Computed values

Crystal  Symmetry  System  Functional  Remark  Result  experiment
monoclinic W3Mo5  C2  under biaxial strain of +1.2% in the (001) plane  DFT-r2SCAN  -  electronic DOS in a window of about ±0.2 eV centered on the Fermi energy 0.516 states/eV per atom; mean in-plane normal stress in the tension-positive convention 5.501 GPa  -
Ag2S  Cmcm  -1.5% biaxial strain in the (001) plane, other dimensions held  DFT-PBEsol  without LO-TO splitting  highest-frequency Γ mode without LO–TO splitting 291 cm-1  -
cubic Ni4TiGeO8  F-43m  -  DFT-HSE06  not the ground state  calculated VBM–CBM gap 3.68 eV  -
tetragonal V2N  P42/mnm  -  GFN1-xTB (tight binding)  -  V/N 10.5 Å³/atom  -
Ti2Si2S4TeSe3  -  2D sheet, cell parameters taken from Sn2Si2S4TeSe3  DFT-PBEsol  doubtful: a control may not isolate what it is meant to, or may not be quite as described  vacuum work function 5.46 eV  -
tetragonal Ca2TlTaO6  P4/mmm  -  HSEsol  -  calculated smallest direct gap 4.073 eV  -
monoclinic Y2TaNbO8  C2  -  B3LYP  -  calculated smallest direct gap 5.800 eV  -
Al4P2AsSb  Cm  -  DFT-PBEsol  -  arithmetic mean of the Voigt and Reuss shear moduli 38.96 GPa; E_Hill 99.20 GPa; Hill-averaged Poisson ratio 0.273; empirical-model Hv 5.883 GPa; longitudinal sound speed in the polycrystalline material 6.141 km s⁻¹  -
cubic SnO  F-43m  -  DFT (LDA)  -  ΔEf -1.02 eV per atom  SnO (romarchite, P4/nmm): formation enthalpy -285.8 kJ/mol
Hf4S3Te3Se2  -  sheet, -1% biaxial strain in its plane  DFT-HSE06  doubtful: the step to a band edge, which was taken from another method's bands, may not hold here  vacuum work function 4.93 eV  -
SrTaNO2  Ama2  -  DFT-PBE  -  calculated smallest direct gap 1.351 eV  SrTaNO2 (I4/mcm): optical gap 2.1 eV (powder, diffuse reflectance onset)
MgI2  -  2D sheet  AM05  -  lowest optical phonon frequency at Γ (imaginary shown as negative) 62.31 cm-1  -